First-principles data

tetragonal magnesium orthotitanate | PBE0 | calculated minimum direct energy gap: 6.08 eV | density ρ: 3.57 g/cm3 [experimental value: density 3.52 g/cm³ (tetragonal)]
YCu2GeSi (I4mm) | DFT-r2SCAN | net magnetic moment μ: 0.00 μ_B/atom
Li$_4$SbF$_7$ (F$\bar{4}$3m) | DFT-r2SCAN | density ρ: 2.87 g/cm3 | E$_{hull}$ (compound itself excluded from the hull): 82 meV atom⁻¹ | cohesive energy: 4.11 eV per atom
V3Ir5 (Amm2) | DFT-PBE | V/N: 14.0 Å3/atom
PbGeS$_3$ (P2$_1$/c) | DFT-PBE | density ρ: 4.20 g/cm3 | E$_{hull}$ (compound itself excluded from the hull): 8 meV atom⁻¹ | cohesive energy: 3.61 eV per atom [experimental value: density 5.05 g/cm³ (monoclinic)]
CdI2-type nickel dioxide | r²SCAN+rVV10 | V/N: 9.6 Å3/atom
Sr$_2$CaBr$_6$ (Pbcn), gap: HSE06 | the Bethe-Salpeter equation (on r²SCAN's bands) | lowest singlet exciton binding energy from the Bethe–Salpeter equation: 0.819 eV
AgAu$_2$InI$_6$ (I$\bar{4}$) | DFT-PBE | density ρ: 3.82 g/cm3 | E$_{hull}$ (compound itself excluded from the hull): 38 meV atom⁻¹ | cohesive energy: 2.14 eV per atom